DFT results

K1 O6 Sc1 Zr2 (space group P4/mmm, No. 123) by optB88-vdW → volume per atom 13.7 Å3/atom
Mo1 Se2, ultrathin sheet, using the MoS2 cell parameters by DFT-PBE → EA 3.78 eV